Simulation summary

We ran r²SCAN on Cs2HgF6 (P63mc) and found that its shortest Hg–F bond length is 2.08 angstrom and its shortest Cs–F bond length is 3.11 angstrom.